Calculated properties

Al$_2$Ir$_2$CoFeV$_2$ (P$\bar{4}$m2, no. 115) | r²SCAN | real part ε$_1$ of the complex permittivity for 633 nm light 11 | Im(ε) at 633 nm 20
Pt$_6$NbSc (P4/mmm, no. 123) | r²SCAN | average Sc Bader charge 1.73 e | average Nb Bader charge 1.74 e | average Pt Bader charge -0.58 e
Y4AlTe3 (Cmmm) | r2SCAN+rVV10 | enthalpy of formation -1.3 eV atom⁻¹
Al$_3$CuY$_2$ (P6$_3$/mmc, no. 194) | r²SCAN | G 60.9 GPa | Young modulus 148 GPa | Poisson's ratio 0.21 | density 4.64 g cm⁻³ | hydrostatic bulk modulus 86.1 GPa | A^U 0.05
CrAg$_2$CaF$_8$ (P2/m, no. 10) | r2SCAN+U shifted to the HSE06 gap | refractive index extrapolated to infinite wavelength 2.42 | high-frequency dielectric constant 5.85 | real part of the complex refractive index at 589 nm 1.25 | double refraction at long wavelengths 1.725 | birefringence at 589 nm 0.858 | direct absorption onset at α = 1 μm⁻¹ 0.80 eV
Pd$_2$NiCo (P$\bar{1}$, no. 2) | r²SCAN | Co–Ni nearest-neighbor distance 2.41 Å | Ni–Pd nearest-neighbor distance 2.59 Å
AgPdP2O7 (C2) | r2SCAN shifted to the HSE06 gap | 589 nm refractive index for polarization 42° off the c-axis 1.92 | b-axis refractive index at 589 nm 2.07 | index of refraction at 589 nm along a principal axis tilted 27° from a 2.04
AlAg$_8$Ca$_3$ (R3m, no. 160) | r²SCAN | Drude plasma energy ħΩ_p 3.84 eV | √⟨v_F²⟩ 5.51 ×10⁵ m/s | ρλ 20.6 ×10⁻¹⁶ Ω m² | ω$_p$,min 3.48 eV | largest principal plasma frequency 4.49 eV | product of bulk resistivity and mean free path (ρ$_{0λ}$) along the optimal axis 17.0 ×10⁻¹⁶ Ω m²
C$_{14}$H$_8$Mn$_2$N$_2$O$_{10}$ (P2$_1$/c, no. 14) | r2SCAN+rVV10 | G 14.7 GPa | Young modulus 37.2 GPa | Poisson's ratio 0.27 | density 2.12 g cm⁻³ | hydrostatic bulk modulus 18.3 GPa | A^U 7.3
Y4SiTe2S (P2/m) | r2SCAN+rVV10 | average Y Bader charge 1.70 e | average Si Bader charge -2.25 e | average Te Bader charge -1.43 e | average S Bader charge -1.69 e
La$_3$C$_2$ (P$\bar{3}$m1, no. 164) | r2SCAN+rVV10 | elastic constant C$_{11}$ 105 GPa | elastic constant C$_{12}$ 36.1 GPa | elastic constant C$_{13}$ 11.2 GPa | elastic constant C$_{33}$ 54.9 GPa | elastic constant C$_{44}$ 4.1 GPa | elastic constant C$_{14}$ -1.5 GPa
Bi2Cu4S5 (R-3m) | r²SCAN | average atomic basin volume of bismuth from Bader analysis 24.1 Å³ | average atomic basin volume of copper from Bader analysis 13.0 Å³ | average atomic basin volume of sulfur from Bader analysis 22.3 Å³
SnI$_4$ (P$\bar{4}$3m, no. 215) | r2SCAN+rVV10 | enthalpy of formation -0.4 eV atom⁻¹; vs experiment: SnI4 (cubic, Pa-3): formation enthalpy = -206.3 kJ/mol, or -0.4276 eV/atom (298 K)
NbRu2P12 (C2/c) | r²SCAN | average volume per atom 16 Å³/atom
Mg8AuZn2 (Immm) | r²SCAN | average atomic basin volume of magnesium from Bader analysis 7.9 Å³ | average atomic basin volume of gold from Bader analysis 55.7 Å³ | average atomic basin volume of zinc from Bader analysis 47.7 Å³
GaMg$_2$Ge (P2$_1$/m, no. 11) | r²SCAN | Ga 4s PDOS per atom integrated over occupied states 1.4 | occupied Ga 4s band center relative to the Fermi level -6.61 eV | Ga 4p PDOS per atom integrated over occupied states 3.0 | occupied Ga 4p band center relative to the Fermi level -3.17 eV | Ge 4s PDOS per atom integrated over occupied states 1.5 | occupied Ge 4s band center relative to the Fermi level -8.93 eV